{"formula": "tetragonal Mg₂CdFeO₄", "sg": "P4/mmm, no. 123", "case": "at p = 10 GPa", "xc": "revTPSS", "density of states within about 0.2 eV of the Fermi energy [states/eV per atom]": 0.347, "DOS spin polarization near EF [%]": -68.80, "maximum local spin moment [Bohr magnetons]": 2.824}
{"formula": "tetragonal SrNiSnH", "sg": "P4/nmm, no. 129", "case": "biaxially strained by -2.4% in the (100) plane", "xc": "LDA", "density of states within about 0.2 eV of the Fermi energy [states/eV per atom]": 0.354, "strain-induced change in total energy [meV per atom]": 7.355, "mean in-plane normal stress in the tension-positive convention [GPa]": -2.644}
{"formula": "trigonal LiTi₃S₆", "sg": "P3̄m1, no. 164", "case": "biaxially strained by +2% in the (0001) plane", "xc": "r²SCAN", "density of states within about 0.2 eV of the Fermi energy [states/eV per atom]": 0.408}
{"formula": "Nb3W3Al2", "sg": "R32", "xc": "LDA", "density of states within about 0.2 eV of the Fermi energy [states/eV per atom]": 0.918}
{"formula": "hexagonal Mn₂AlAs₃", "sg": "P6̄m2, no. 187", "xc": "GGA-PBEsol", "density of states within about 0.2 eV of the Fermi energy [states/eV per atom]": 0.688, "DOS spin polarization near EF [%]": -25.63, "maximum local spin moment [Bohr magnetons]": 2.744}
{"formula": "Sn2NF4Cl", "sg": "Pmmm", "xc": "GGA-PBEsol", "density of states within about 0.2 eV of the Fermi energy [states/eV per atom]": 0.603}
{"formula": "monoclinic PtIr₃GeSi₃", "sg": "Pm, no. 6", "case": "+2.4% uniaxial deformation along [010], cell otherwise fixed", "xc": "GGA-PBEsol", "density of states within about 0.2 eV of the Fermi energy [states/eV per atom]": 0.306, "strain-induced change in total energy [meV per atom]": 6.440, "uniaxial stress (tension positive) [GPa]": 5.717}
{"formula": "FeCl2", "case": "sheet", "xc": "WC", "density of states within about 0.2 eV of the Fermi energy [states/eV per atom]": 0.739, "DOS spin polarization near EF [%]": -100, "in-plane ⟨Y2D⟩ [N/m]": 42.19, "maximum local spin moment [Bohr magnetons]": 3.569}